Calculated properties

compound & system & method & remark & result \\
\hline
a free-standing (112) film of 8 cation layers cut from tetragonal (P42/nmc) HfO2 & indexed on a 3.6 × 3.6 × 5.2 Å cell, with 1 × (O added as a peroxide) on each face per 36 Å² cell & LDA on r2SCAN+rVV10 geometries & not checked against measurements & absolute value of the vacuum-level discontinuity across the film 0.00 eV \\
a free-standing (101) film of 6 cation layers cut from rutile (P42/mnm) GeO2 & 2×1 cell, with 6 H2O taken up on each face per 46 Å² cell & r2SCAN+rVV10 & not checked against measurements; some molecules are loosely bound and turn easily; sensitive to the arrangement of H & absolute value of the vacuum-level discontinuity across the film 0.00 eV; ionisation energy change ΔIE from the bare film (bulk band-edge reference, two-face average) -1.47 eV \\